DFT results

Calculations on RbIn4I5 (rubidium indium iodide) [I4/m] with LDA yield a hole eff. mass (directional harmonic avg.) of 0.416 m0.
With rVV10, we obtain for Li2HfCl6 [R-3] a hole eff. mass (directional harmonic avg.) of 1.186 m0, a polycrystalline shear modulus in the Voigt-Reuss-Hill approximation of 10.84 GPa, a Hill Young's modulus EH of 27.49 GPa, a second-order elastic constant C11 of 49.42 GPa and a second-order elastic constant C12 of 15.72 GPa.
With LDA, we obtain for Ca2NbN3 (calcium niobium nitride) [C2/c] a hole eff. mass (directional harmonic avg.) of 0.542 m0.
With SCAN, we obtain for HfMoO5 [Pm] (remark: doubtful) a hole eff. mass (directional harmonic avg.) of 2.741 m0.
Calculations on InGa2Al3Sb6 (indium gallium aluminum antimonide) [R3] with r²SCAN yield a hole eff. mass (directional harmonic avg.) of 0.138 m0.
Calculations on Nb4Co3IrPb4 intermetallic [P-43m] with HISS yield a hole eff. mass (directional harmonic avg.) of 0.473 m0, a polycrystalline shear modulus in the Voigt-Reuss-Hill approximation of 73.07 GPa, a Hill Young's modulus EH of 192.8 GPa, a highest Γ-point phonon frequency of the simulation cell of 274.7 cm^-1, an enthalpy of mixing ΔH_mix from the F-43m end members NbIrPb and NbCoPb of 17.39 meV/atom and a Poisson's ratio (Hill) of 0.320.
With mBEEF, we obtain for PbAl2S4 (lead aluminum sulfide) [P4/nbm] a hole eff. mass (directional harmonic avg.) of 0.460 m0.
With PBEsol, we obtain for Co4Nb4Si3Ge [P-43m] a hole eff. mass (directional harmonic avg.) of 0.550 m0, a polycrystalline shear modulus in the Voigt-Reuss-Hill approximation of 112.5 GPa, a Hill Young's modulus EH of 285.9 GPa, a highest Γ-point phonon frequency of the simulation cell of 374.3 cm^-1, an enthalpy of mixing ΔH_mix from the F-43m end members NbCoGe and NbCoSi of 0.310 meV/atom and a Poisson's ratio (Hill) of 0.270.
With r²SCAN, we obtain for Zn3PbSSe3 [Pmm2] (remark: doubtful) a hole eff. mass (directional harmonic avg.) of 0.707 m0.
With rev-vdW-DF2, we obtain for HfS2Cl2 [C2/m] (remark: doubtful) a hole eff. mass (directional harmonic avg.) of 2.095 m0.
With optB86b-vdW, we obtain for Be4Sn4P6BiSb [P1] (remark: doubtful: the gap is so narrow that the bands may be inverted) a hole eff. mass (directional harmonic avg.) of 0.154 m0.
With LDA, we obtain for BiSb3Se4Te2 [Cm] a hole eff. mass (directional harmonic avg.) of 0.279 m0.
With HSE06, we obtain for KHBr2 [P63/mmc] (remark: doubtful) a hole eff. mass (directional harmonic avg.) of 1.476 m0.
Calculations on Li4Sr4Bi3Sb (lithium strontium bismuth antimonide) [I4mm] with r²SCAN yield a hole eff. mass (directional harmonic avg.) of 0.236 m0, a polycrystalline shear modulus in the Voigt-Reuss-Hill approximation of 23.85 GPa, a Hill Young's modulus EH of 57.55 GPa, an enthalpy of mixing ΔH_mix from the P4/nmm end members LiSrBi and LiSrSb of 1.207 meV/atom, a Poisson's ratio (Hill) of 0.206 and a vL (polycrystal) of 3.464 km/s.
Calculations on MgCd5Hg2Se8 (magnesium cadmium mercury selenide) [Cm] with WC (remark: doubtful: the gap is so narrow that the bands may be inverted) yield a hole eff. mass (directional harmonic avg.) of 0.087 m0.
Calculations on Sb4SiSe7S [R3m] with r²SCAN yield a hole eff. mass (directional harmonic avg.) of 0.577 m0, a median optical transition energy of 3.401 eV and an enthalpy of mixing ΔH_mix from the F-43m end members Sb4SiSe8 and Sb4SiS8 of -5.182 meV/atom.
With PBEsol+D3, we obtain for Al4Se3SCl4 [P3m1] (remark: doubtful) a hole eff. mass (directional harmonic avg.) of 0.971 m0.
Calculations on YWN3 (yttrium tungsten nitride) [C2/m] with HSE12s (remark: doubtful) yield a hole eff. mass (directional harmonic avg.) of 1.324 m0.
Calculations on Zn6Mg2Cs2As3P3 [C2] with HSE06 yield a hole eff. mass (directional harmonic avg.) of 0.370 m0.
Calculations on YAl2InN4 (yttrium aluminum indium nitride) [C2/m] with PBEsol (remark: doubtful) yield a hole eff. mass (directional harmonic avg.) of 1.005 m0.
With N12, we obtain for AgAuB2O4 [C2] a hole eff. mass (directional harmonic avg.) of 1.915 m0.
With r²SCAN+D3(BJ), we obtain for a two-dimensional structure of AlIn2Se3 (aluminum indium selenide) [P1] (2-layer-thick film) (remark: doubtful) a hole eff. mass (directional harmonic avg.) of 3.659 m0.
Calculations on ScBiSe3 (scandium bismuth selenide) [P21/m] with LDA yield a hole eff. mass (directional harmonic avg.) of 0.511 m0.
Calculations on Sc7Ga5Ge6O30 [P1] with r²SCAN+rVV10 (remark: doubtful) yield a hole eff. mass (directional harmonic avg.) of 3.028 m0.